DFT results

## IrInF6 [R-3m]
SevenNet-l3i5 (machine-learned potential) results
remark: without LO-TO splitting
highest zone-center phonon frequency: 504 cm⁻¹

## Ag2Tl [No. 63]
PET-OMAD-S (machine-learned potential) results
remark: without LO-TO splitting
highest zone-center phonon frequency: 142 cm⁻¹

## rock-salt TlCl [Fm-3m]
HSE results
remark: without LO-TO splitting
highest zone-center phonon frequency: 62 cm⁻¹
measured: TlCl (Pm-3m): zone-centre TO phonon 63.7 cm⁻¹ (single crystal, 298 K)

## Np [No. 129], +3.6% biaxial strain in (001), no Poisson relaxation
r²SCAN results
remark: without LO-TO splitting
highest zone-center phonon frequency: 124 cm⁻¹

## Mn2Ga2Si [P-3m1]
GGA-PBEsol results
remark: without LO-TO splitting
highest zone-center phonon frequency: 398 cm⁻¹

## MnSO4 [Cmcm], -3.6% biaxial strain in the (001) plane
GGA-PBEsol results
remark: without LO-TO splitting
highest zone-center phonon frequency: 1216 cm⁻¹

## MoCu8 [No. 139]
PET-MAD-S 1.6 (machine-learned potential) results
remark: without LO-TO splitting
highest zone-center phonon frequency: 267 cm⁻¹

## Fe5Co2Ge [No. 139]
SevenNet-0 (machine-learned potential) results
remark: without LO-TO splitting
highest zone-center phonon frequency: 316 cm⁻¹